Calculated properties

## AsBa₂BiSn (space group P2₁/m, #11)
r²SCAN+rVV10 results
average net Bader charge per Ba atom: 1.31 e
average net Bader charge per Sn atom: -0.14 e
average net Bader charge per Bi atom: -0.98 e
average net Bader charge per As atom: -1.50 e

## F₆FeLiRa (space group P312, #149)
r²SCAN+U results
average net Bader charge per Li atom: 0.92 e
average net Bader charge per Ra atom: 1.81 e
average net Bader charge per Fe atom: 2.13 e
average net Bader charge per F atom: -0.81 e

## Rh₅Zn (space group C2/m, #12)
r2SCAN meta-GGA results
average net Bader charge per Rh atom: -0.10 e
average net Bader charge per Zn atom: 0.51 e

## Au₃SbSr (space group Cmcm, #63)
r²SCAN+rVV10 results
average net Bader charge per Sr atom: 1.50 e
average net Bader charge per Au atom: -0.55 e
average net Bader charge per Sb atom: 0.16 e